Simulation summary

compound & space group & case & functional & remark & result \\
\hline
H-precovered 4H-SiC(000-1) surface with bilayer steps, bare only where the reaction needs open sites & - & reaction SiH2(g) + CH3* → CH2(SiH3)* (insertion in a surface bond) at a surface Si atom at a step's edge, a neighbouring Si bears H, 2.62 nm² cell & r2SCAN+rVV10 & - & length of the newly formed Si-C bond in the product 1.87 angstrom; length of the newly formed Si-H bond in the product 1.49 angstrom \\
gas-phase dissociation W(NtBu)⁻ → W⁻ + NtBu & - & - & ωB97M-V//ωB97X-D3(BJ) & not checked against measurements & energy change on dissociation at 0 K 4.88 eV \\
HfBr$_4$ on NH-covered TiN(111) (θ = 1 ML NH, next-layer N sites) & - & coverage 1.08 per nm², intact & r2SCAN+rVV10 & an idealized termination & net Bader charge of the adsorbate -0.09 e; work function shift upon adsorption 3.44 eV \\
OSG network (SiCOH) of composition Si$_{32}$C$_{16}$O$_{48}$H$_{32}$ whose bridging units are 25% CH$_2$ & - & reaction Si-O + NH3 → Si-NH2 + H-O of one molecule with one Si-O bond, at one 1.62 Å bond picked as typical, with the attacked Si bonded to 4 O, and the leaving O to 2 Si at an angle of 136° to the bond & PBE0-D3(BJ) on r2SCAN+rVV10 geometries & not checked against measurements; the glass is a bond-switching model & pre-reaction complex (PRC) formation energy from the free gas molecule and the empty glass host -0.15 eV \\
O_Se–V_Se complex with both defects in the same Se plane of free-standing monolayer 2H-WSe$_2$ & - & - & HSE06 hybrid DFT & not checked against measurements & association energy for neutral defects (positive if bound) 0.01 eV \\
first transition state in the aqueous cleavage of the Ti-O bond of Ti(OH)3-OSi(OH)3 (a cluster model of a silicate of Ti) by H3PO4 & - & 3 further explicit waters, etchant at 1 mol/L, a path on which the metal first binds the new group; at this point: Ti-O forms & ωB97M-V/SMD//B3LYP-D4 & - & Ti(central)–O(leaving) Wiberg index 0.94; partial charge on the central Ti from IAO population analysis 1.54 e; IAO charge q(O) of the leaving atom -0.89 e; Wiberg bond order of the Ti–O bond being formed 0.07 \\
the gas-phase dissociation MoO2FCl⁻ → MoO2F⁻ + Cl & - & - & ωB97M-V//ωB97X-D3(BJ) & not checked against measurements & energy change on dissociation at 0 K 4.32 eV \\
CpH adsorbed on Al-terminated RuAl(100) & - & - & optB88-vdW//rev-vdW-DF2 & the same calculation in rev-vdW-DF2 missed its lab check on binding energies & adsorption Gibbs free energy ΔG$_{ads}$(T, p) at T = 200 °C and p = 10 Pa, harmonic approximation -0.22 eV; adsorption Gibbs free energy ΔG$_{ads}$(T, p) at T = 300 °C and p = 10 Pa, harmonic approximation 0.06 eV; adsorption Gibbs free energy ΔG$_{ads}$(T, p) at T = 400 °C and p = 10 Pa, harmonic approximation 0.34 eV \\
N-adatom 2×2 surface of GaN(0001), covered with H & - & reaction Al(CH3)3(g) + H* → Al(CH3)2* + CH4(g) (exchange with a surface group; the molecule's C atom bonds to the surface group's H atom, and the rest of the molecule stays on the surface) at a surface N adatom, 1.05 nm² cell & RPBE//r2SCAN+rVV10 & not checked against measurements; a lower path may exist & forward reaction barrier from the adsorbed state 0.82 eV; transition-state energy relative to the separated reactants 0.85 eV; energy barrier of the reverse surface reaction, from adsorbed products 1.60 eV; overall reaction barrier, maximum energy rise from any state to a subsequent state, including product desorption 0.85 eV \\
the gas-phase dissociative ionization e⁻ + MgCpBr → MgBr + Cp⁺ + 2 e⁻ & - & - & ωB97M-V//ωB97X-D3(BJ) & not checked against measurements & thermochemical onset at 0 K 11.94 eV \\
the aqueous oxidation of the Ge-Ge bond of GeH2(OH)-GeH3 (a cluster model of germanium) by HO2⁻ & - & 3 further explicit waters, etchant at 1 mol/L, one-step oxidation & ωB97M-V/SMD//B3LYP-D4 & this method missed its lab check & ΔG(separated reactants → reactant complex) at 25 °C 14.5 kJ mol⁻¹; Gibbs energy of the transition state relative to the separated reactants (2 Ge-O bonds form, Ge-Ge breaks, O-O breaks and H transfer, 25 °C) 86.0 kJ/mol; product-complex free energy at 25 °C, referenced to the free reactants -350.2 kJ mol⁻¹ \\
tetragonal P42/nmc Hf$_{0.5}$Zr$_{0.5}$O$_2$ with Ga substituting 6.25% of the cation sites and charge-compensating vacancies on 1.56% of the O sites & - & clamped to the polar phase's (111) plane at -2% biaxial strain, in its own lowest orientation, one quasi-random Hf15Zr15Ga2O63 cell & r2SCAN meta-GGA & the same calculation in r2SCAN+rVV10 missed its lab check; the monoclinic phase is strongly distorted; the tetragonal cell is distorted, and is tetragonal only on average & total energy referenced to the monoclinic film -8.1 meV per formula unit \\
L12 Mg3In & Pm-3m & - & DFT (PBEsol) & - & unit-cell parameter a 4.453 angstrom \\
the gas-phase dissociative ionization e⁻ + WOCl4(NHMe2) → WCl4(NHMe2) + O⁺ + 2 e⁻ & - & - & PBE0-D3(BJ)//ωB97X-D3(BJ) & not checked against measurements & thermochemical onset at 0 K 19.42 eV \\
the aqueous reaction Si(OH)3(OCH3) + HF → CH3OH + SiF(OH)3 & - & undissociated molecules at 1 mol/L in pure water, no explicit solvent & DLPNO-CCSD(T)/CBS//B3LYP-D4 plus ωB97M-V/SMD solvation & checked against only a few measurements; the continuum hydrates HF too weakly & ΔG$_{rxn}$ at 25 °C -43.6 kJ mol⁻¹ \\
atomic Cl on the mixed Ni/Si-terminated NiSi(111) surface & - & - & rev-vdW-DF2 & - & adsorption zero-point energy difference, adsorbed minus free state 0.03 eV; net Bader charge of the adsorbate -0.73 e; work function shift on adsorption at 1 adsorbate per 1.16 nm² 0.16 eV; highest harmonic vibrational frequency of the adsorbate 321 cm^-1 \\
one Y atom on free-standing monolayer 1T-PtS2 with one S vacancy in the upper face & - & where it lands from above, in a periodic sheet of 47 atoms & r2SCAN+rVV10 & - & E$_{HOMO}$ vs. vacuum level on the side with the atom -5.38 eV; lowest unoccupied level relative to vacuum on the atom side -5.21 eV \\
single Ta_Si defect 2.7 Å beneath the Si-terminated IrSi(011) surface & - & axes b < a < c & BEEF-vdW on rescaled rev-vdW-DF2 geometries & the same calculation in rev-vdW-DF2 missed its lab check on pure metals; a whole plane shifted sideways, so it may depend on the slab's size & substitutional formation energy E$_{form}$ (Ta supplied by solid tantalum, Si removed to solid silicon) 0.63 eV \\
amorphous 4:1:1 indium-gallium-zinc oxide & - & In atom (neighbours O at 2.13, 2.22, 2.25, 2.27 and 2.36 Å; H at 1.91 Å; nearest metal Ga at 3.17 Å; 1.91 Å from the defect) at an O vacancy holding one H (charge +1; as H on metal; the missing O was bonded to 3 In and 1 Ga; nearest metals In at 2.1 Å, Ga at 2.2 Å, In at 2.3 Å, In at 2.7 Å and Zn at 3.0 Å) & LAK ΔSCF on r2SCAN geometries & not checked against measurements; a learned potential made the glass; without the cell's charged background, about 0.2 eV higher per unit of positive charge & XPS chemical shift ΔE$_b$ of the In 3d level relative to its mean in the defect-free film 0.54 eV \\
AlF adsorbed on Rh(211) & - & - & r2SCAN+rVV10//rev-vdW-DF2 & the same calculation in rev-vdW-DF2 missed its lab check on binding energies; the slab's lower magnetic state isn't used & adsorption Gibbs free energy ΔG$_{ads}$(T, p) at T = 200 °C and p = 10 Pa, harmonic approximation -3.31 eV; adsorption Gibbs free energy ΔG$_{ads}$(T, p) at T = 300 °C and p = 10 Pa, harmonic approximation -3.07 eV; adsorption Gibbs free energy ΔG$_{ads}$(T, p) at T = 400 °C and p = 10 Pa, harmonic approximation -2.84 eV \\
slab model of the tetragonal HfO$_2$ (110) surface (P42/nmc, free-standing, 6 cation layers) & - & indexed on a 3.6 × 3.6 × 5.2 Å cell, at -3% biaxial strain, bare & one-shot HSE06 on r2SCAN+rVV10 orbitals and geometries & this method missed its lab check; it may have no barrier to the lower form; only metastable; the k-mesh can miss a band edge & E$_{vac}$ − E$_{VBM}$(bulk) averaged over both surfaces 9.14 eV \\
isolated neutral Ca–Os atom pair & - & lowest electronic state found, relative to the separate atoms & scalar-relativistic Hartree-Fock & not checked against measurements & pair potential V(r) at r = 0.3 Å 8656.4 eV; pair potential V(r) at r = 0.35 Å 5795.8 eV; pair potential V(r) at r = 0.4 Å 3986.0 eV; pair potential V(r) at r = 0.45 Å 2798.9 eV; pair potential V(r) at r = 0.5 Å 2015.6 eV; pair potential V(r) at r = 0.6 Å 1118.2 eV \\
H atom transfer from adsorbed CH$_3$C(O)CHC(CH$_2$)O to the Si-terminated CoSi$_2$(111) surface, leaving CH$_3$C(O)CHC(CH)O* & - & - & r2SCAN+rVV10//rev-vdW-DF2 & not checked against measurements & reaction energy relative to isolated adsorbed species, without coadsorbate interactions -0.20 eV \\
substitutional Rh on the Ta site in amorphous TaC & - & mean over sites & PBEsol on r2SCAN geometries & not checked against measurements; a learned potential made the glass; some hops don't start from their lowest state; some hops differ from the host atom's; sites were chosen for an easy hop of the host's atom & E$_b$(solute–V_Ta), neighbouring pair, positive for attraction -0.25 eV; vacancy-hop activation energy relative to Ta self-diffusion (migration barrier difference minus binding energy) -0.57 eV \\